r2SCAN run on germanium (Ge), Zn in an interstitial position (Znᵢ), M_tot = 0 μ_B at q = +2, M_tot = 1 μ_B at q = +1 (remark: one charge would lose its carrier to a band; this method missed its lab check) finished: (+1/+2) thermodynamic transition level above the valence band edge = -0.14 eV, (+1/+2) thermodynamic transition level below the conduction band edge = 0.58 eV
r²SCAN+rVV10 run on XeF₂ adsorbed on amorphous Si₃N₄ with 4.3 NH₂ and 4.3 NH per nm², molecular adsorption, coverage 0.86 nm⁻² (remark: not checked against measurements; one small patch, and a learned potential made the glass; the surface is metastable, as it has a lower form; at best metastable, as a reacted form is lower in r2SCAN+rVV10) finished: E_ad (negative values indicate attraction to the surface) = -0.50 eV